Crystal & Space group & System & Theory & Remark & Result \\
\hline
IrRhTi4 & P4/mmm & neutral Rh on the Ir site (Rh_Ir), 24-atom cell, μi = μi(pure element) & PET-OMat-S (machine-learned potential) & - & energy of formation 0.26 eV \\
Ag3NbS2Se2 & Cmm2 & - & r2SCAN meta-GGA & - & a 8.446 angstrom; lattice parameter b 8.848 angstrom; cell length c 6.115 angstrom \\
AlGdNi & P-62m & - & DFT (PBEsol) & - & density of states N(E) averaged over approximately EF ± 0.4 eV 0.732 states/eV per atom; spin polarization P close to the Fermi level -0.38 %; largest local spin magnetic moment μ_spin 7.001 Bohr magnetons \\
Al4MgSr & P6/mmm & (10-10) face, slab thickness = 16.1 Å & HSE06 hybrid DFT & - & work function 4.02 eV \\
Ag3LiO6Ru2 & C2/m & (010) face, slab thickness = 4.4 Å & PET-OMat-S (machine-learned potential) & - & surface energy per unit area 1.08 J/m² \\
Ba3O7Sc2 & I4/mmm & neutral interstitial Li atom (Li_i), 60-atom cell, μi = μi(pure element) & PET-OMAD-S (machine-learned potential) & - & energy of formation -2.18 eV \\
W5Mo3 & R32 & neutral N interstitial, 32-atom cell, W-rich & DFT (PBEsol) & - & energy of formation 0.02 eV \\
MoN2Ti3 & C2/m & - & PET-OMat-S (machine-learned potential) & - & cell volume per atom 12.6 Å^3/atom \\
AlGa2P3 & Pm & neutral vacant Al site (Va_Al) (site 1 of 2), 24 atoms per supercell & DD-PBE0 & doubtful: the moment doesn't fit the electron count, so bands are partly filled on this k-mesh & calculated widest gap in the density of states around EF 1.312 eV; calculated HOMO-LUMO gap 0.000 eV; total spin magnetic moment of the cell 0.750 Bohr magnetons; largest local spin magnetic moment μ_spin 0.165 Bohr magnetons \\
Cu2SmSn2 & P4/nmm & (100) face, slab thickness = 4.4 Å & DFT (PBEsol) & - & density of states N(E) averaged over approximately EF ± 0.2 eV 2.527 states/eV per atom; spin polarization P close to the Fermi level 70.19 %; largest local spin magnetic moment μ_spin 5.639 Bohr magnetons \\
GaIn3SSe3 & - & Cd on the Ga site (Cd_Ga) (next to 1 In, 1 S and 2 Se) in a sheet, 1-in-4 replacement & HSE06 hybrid DFT & - & a 3.974 angstrom; lattice parameter b 13.73 angstrom; geometric thickness (center to center of the outermost atoms) 5.409 angstrom; avg. dopant–NN distance (4 neighbors) 2.689 angstrom; relative change in area per atom 2.028 % \\
Au2CaSn2Sr & P-3m1 & - & DFT (PBEsol) & doubtful & density of states N(E) averaged over approximately EF ± 0.4 eV 0.374 states/eV per atom \\
CrMgO7P2 & C2 & As on the P site (As_P), dopant: As, 12.5% & DFT (PBEsol) & doubtful: the cell isn't fully relaxed & total spin magnetic moment of the cell 16 Bohr magnetons; largest local spin magnetic moment μ_spin 3.284 Bohr magnetons \\
NiO4Ta & I41md & (100) face, slab thickness = 9.8 Å & HISS & - & largest local spin magnetic moment μ_spin 1.736 Bohr magnetons \\
SrSnP2O8 & C2/m & As substituting for P, 1 in 6 & HSE06 hybrid DFT & - & a 8.210 angstrom; lattice parameter b 5.285 angstrom; cell length c 7.572 angstrom; avg. dopant–NN distance (4 neighbors) 1.680 angstrom; relative change in volume per atom 1.375 % \\
F3KSn & P21/m & Sr on the K site (Sr_K), 1-in-6 replacement & optB86b-vdW & doubtful: it includes the strain energy of another functional's geometry & substitution energy -1.19 eV \\
Cu2Pd & I4/mmm & (001) face, slab thickness = 13.4 Å & HSE06 hybrid DFT & - & density of states N(E) averaged over approximately EF ± 0.2 eV 0.208 states/eV per atom \\
PdPtAg2O4 & P2/m & - & PBEsol+DMFT & - & largest long-lived d-shell local moment in the paramagnetic state 0.051 Bohr magnetons; largest instantaneous d-shell moment m_inst 1.135 Bohr magnetons \\
Mg2AgInS4 & Fmm2 & - & HSE06 hybrid DFT & - & E_onset (α = 10 μm⁻¹) 4.107 eV; 589 nm reflectivity 14.29 %; index of refraction n for 589 nm light 2.216; k at 589 nm 0.000; index of refraction n for 193 nm light 2.397; k at 193 nm 0.954 \\
Fe2Ge & P-62m & - & PBEsol+DMFT & - & largest long-lived d-shell local moment in the paramagnetic state 1.941 Bohr magnetons; largest instantaneous d-shell moment m_inst 2.369 Bohr magnetons \\
MgCdSSe & P3m1 & Sb substituting for S (site 3 of 3), 1 in 9 & optB88-vdW & doubtful & calculated widest gap in the density of states around EF 0.756 eV \\
Ga2AsBi & I-42d & - & r2SCAN meta-GGA & - & formation enthalpy -0.21 eV atom⁻¹ \\
Al2Fe3 & Fdd2 & - & DFT (PBEsol) & - & magnetic moment 1.20 μB/atom \\
Ba2Ga3Pt4Sb & C222 & - & r2SCAN meta-GGA & - & a 6.491 angstrom; lattice parameter b 6.546 angstrom; cell length c 10.24 angstrom \\